Calculated properties

PBEsol ΔSCF on r2SCAN+rVV10 geometries gives a surface Hf atom (bonded to 6 O, and to O of the adsorbate; 1.8 Å below the adsorbate-free surface's top heavy atom) beside intact adsorbed iPrOH on HfO₂(1̄11) (monoclinic, hydroxylated, 2.3 terminal OH nm⁻² + 2.3 bridging OH nm⁻²) (surface coverage 0.76 nm⁻²) (remark: its lab check passed, but had no case like this; its calibration, in a metal, may not carry over; less sure for a transition metal in a compound) a core-level Hf 4f7/2 binding energy (from the vacuum level of the adsorbate-free surface, calibrated to one measured line) of 21.12 eV.